DFT results

gaseous Bi(OMe)2, name: dimethoxobismuth; ωB97M-V//ωB97X-D3(BJ); weight of Bi-centered 6p orbitals in the relaxed anion's excess-electron orbital 93 %; r.m.s. radius of the attached electron's orbital in the geometry-optimised anion 2.0 angstrom
gaseous BiH, name: bismuth monohydride; ωB97M-V//ωB97X-D3(BJ); weight of Bi-centered 6p orbitals in the relaxed anion's excess-electron orbital 98 %; r.m.s. radius of the attached electron's orbital in the geometry-optimised anion 2.1 angstrom
gaseous BiBr3, name: bismuth tribromide; ωB97M-V//ωB97X-D3(BJ); weight of Bi-centered 6p orbitals in the relaxed anion's excess-electron orbital 75 %; weight of Br-centered 4p orbitals in the relaxed anion's excess-electron orbital 23 %; r.m.s. radius of the attached electron's orbital in the geometry-optimised anion 2.1 angstrom
gaseous Bi(NH2), name: amidobismuth; ωB97M-V//ωB97X-D3(BJ); weight of Bi-centered 6p orbitals in the relaxed anion's excess-electron orbital 98 %; r.m.s. radius of the attached electron's orbital in the geometry-optimised anion 2.1 angstrom